DFT (r2SCAN) predicts that nitrogen substituting for arsenic in indium monoarsenide (charge state q = 0) has a distance from N to In (the 4 nearest In) of 2.27 Å.